Simulation summary

crystal, symmetry, case, theory, remark, top optical phonon [cm⁻¹]
Sr6S5Te, C2/m, on the lattice of Ba6S5Te, HSE06, without LO-TO splitting, 195
InGa4PBi4, R3m, -, PBEsol, without LO-TO splitting, 292
LiCa2NS, P4/mmm, -, LDA, without LO-TO splitting, 707
Sr2Ag2Al, Immm, -, HSE06, without LO-TO splitting, 216
Sn3GeSi6, R3m, +1.12% shear strain between [0001] and [11-20], r²SCAN, without LO-TO splitting, 464
NiAu4Ag, P4/mmm, -, HSE06, without LO-TO splitting, 209
NaLiBe2Sb2, P-3m1, +3.6% uniaxial strain along [11-20], AM05, without LO-TO splitting, 463
Ca2La4Hf2ON, I4/mmm, -, PBEsol, without LO-TO splitting, 416